Simulation summary

At the DFT-HSE06 level, Co_Ga in wurtzite GaN (defect charge -1, spin magnetic moment 3 μ_B) shows a Co self-force constant along the softest principal axis of 12.6 eV/Å², an on-site force constant of Co along the intermediate principal axis of 13.1 eV/Å² and an on-site IFC of Co (stiffest axis) of 13.1 eV/Å².

According to DFT-PBEsol, Co on C's site in 4H-SiC (P63mc) (4H polytype, quasi-cubic (k) C site, charge -1, Co relaxed off the site, like an interstitial beside a vacancy) (remark: from a small supercell, whose images affect the defect strongly) has a Co self-force constant along the softest principal axis of 18.3 eV/Å², an on-site force constant of Co along the intermediate principal axis of 22.0 eV/Å² and an on-site IFC of Co (stiffest axis) of 23.8 eV/Å².